First-principles data

Compound	Symmetry	Method	Formation energy [eV/atom]
Pd3V	P63/mmc	PET-OMat-S (machine-learned potential)	-0.25
CuFe4V5	P4/mmm	GGA-PBEsol	-0.08
HfO4V	C2/m	r²SCAN	-3.24
DySiZn	P-6m2	MACE-MPA-0 (machine-learned potential)	-0.64
LaN2	Fm-3m	rSCAN	0.37
CuIrMgZn	Pmmm	GGA-PBEsol	-0.21
ordered PbHgS1.5Te0.5	Amm2	r²SCAN	-0.29
AgCuO4Pd	Imma	MACE-MPA-0 (machine-learned potential)	-0.48